BaB2Se4 (Cccm), N on Se's site, site 8l at 0.25 0.89 0, in the growth that favours it most by r2SCAN+rVV10 with HSE06 band edges => ΔE_f(q = +1) with the Fermi energy at the VBM 3.06 eV, ΔE_f(q = 0) with the Fermi energy at the VBM 3.31 eV, ΔE_f(q = -1) with the Fermi energy at the VBM 4.27 eV
4H-silicon carbide, C-on-Si antisite defect paired with an As-for-Si substitution by HSE06 => total magnetisation (charge state +1) 0 Bohr magnetons
KCuS (Pnma), Zn on Cu's site by r2SCAN+rVV10 with HSE06 band edges => FWHM at 300 K of the luminescence from hole capture by a centre of charge 0 0.47 eV
tetragonal MgHg2CdS4 (magnesium mercury cadmium sulfide) (I-42m), (102)-oriented surface, terminated by MgHg2CdS4 over MgHg2CdS4 by r2SCAN+rVV10 => surface energy γ 0.52 J/m2
TlPd2Se3 (P-3m1), neutral Tl vacancy, Tl-rich by r²SCAN => E_f 1.20 eV
monoclinic Ba8In8O19 (barium indium oxide) (Cm), H interstitial, Δμ at the growth limit of lowest defect ΔH_f by r2SCAN with HSE06 band edges => ΔE_f(q = +1) with the Fermi energy at the VBM -1.02 eV, ΔE_f(q = -1) with the Fermi energy at the VBM 2.63 eV
triclinic Sb17S27(-112) surface (P1), terminated by S (out of 3 S) over 6 S and, on the other side, terminated by 2 S (out of 3 S) over S by r2SCAN+rVV10 => mean E_surf 0.23 J/m2, tensile surface stress averaged over both faces and all in-plane directions 0.3 N/m
monoclinic Cu2ZnSiTeSe3(110) surface (Cm), terminated by half a layer of Zn over Se, from the bulk band edges by r²SCAN => CBM depth below vacuum 4.46 eV
Te4O9 (R-3), (0001) surface, ending in 3 O over 3 Te, 3 O and 3 O, from the bulk band edges by r2SCAN+rVV10 => IP 6.89 eV
BiZn2VO6 (P-1), F on O's site, site 2i at 0.36 0.19 0.49, in the growth that favours it most by r2SCAN with HSE06 band edges (remark: further charges may be stable) => ΔE_f(q = +1) with the Fermi energy at the VBM -2.13 eV, ΔE_f(q = 0) with the Fermi energy at the VBM 1.08 eV
rhombohedral lanthanum gallate(10-14) surface, terminated by O over LaGaO by r²SCAN => outward relaxation of surface O atoms relative to the slab center -0.21 angstrom
triclinic Ba3Al4O9 (barium aluminum oxide) (P-1), (001)-oriented surface, terminated by AlO over 2 O, from the bulk band edges by HSE06 => IP 6.26 eV
hexagonal Sr4Nb2O9 (strontium niobium oxide) (P63/m), Mn-for-Nb substitution by r2SCAN with HSE06 band edges => 300 K emission peak width (FWHM) for capture of a CBM electron by the 0 charge state 0.66 eV
monoclinic NbS2Cl2(110) surface (C2/m), terminated by Cl over S by r2SCAN+rVV10 => theoretical energy gap at the surface 1.64 eV
Mn2GeS4 (Pnma), neutral Mn vacancy, site 4c at 0.27 0.25 -0.01, Mn-rich by r²SCAN => E_f 3.00 eV
NaCl-type cadmium sulfide, S self-interstitial, Δμ at the growth limit of lowest defect ΔH_f by r2SCAN with HSE06 band edges (remark: further charges may be stable) => formation energy ΔE_f with the Fermi level at the center of the bandgap 1.36 eV